Computed values

Task: estimate the r2SCAN+rVV10 result for the orthorhombic scandium monogermanide (010)/zinc-blende aluminum antimonide (100) interface.
Answer: d_min (film–substrate) 2.66 Å and dipole-induced potential shift at the interface -1.55 eV